CN|Ge4|CN at −0.5% strain with 20×10¹² electrons per cm² by VASP (PBE, rigid bands) → Stark shift of the gap -20 meV
F|Si1Ge2Si1|F at +3% strain with 10.5×10¹² electrons per cm² by our DFT code (LDA, charged gate) → Stark shift of the gap -42 meV
1% compressively strained F–Si4–H film with a sheet electron concentration of 1.5 × 10¹³ cm⁻² by Quantum ESPRESSO (PBE, charged gate) → Stark shift of the gap 31 meV, gate voltage 0.0171 V, capacitance-equivalent thickness 1.82 nm
H|Si2|H at +0.7% strain with 18.5×10¹² electrons per cm² by r2SCAN → Stark shift of the gap -6 meV, gate voltage 2.51 V, capacitance-equivalent thickness 1.66 nm
F|Ge1Si1Ge2Si1|F at −3% strain with 8.3×10¹² electrons per cm² by our DFT code (LDA, rigid bands) → Stark shift of the gap -47 meV, capacitance-equivalent thickness 1.92 nm
ultrathin Cl–Si3–H layer carrying 8×10¹² holes per square centimeter under 1.5% compression by our DFT code (LDA, rigid bands) → Stark shift of the gap 18 meV
ultrathin H–Si5–H layer carrying 8×10¹² holes per square centimeter under 1.5% compression by r2SCAN → Stark shift of the gap -56 meV
Br|Ge1Si1|CN with 25×10¹² electrons per cm² by VASP (PBE, rigid bands) → Stark shift of the gap 43 meV, gate voltage 1.63 V, capacitance-equivalent thickness 1.39 nm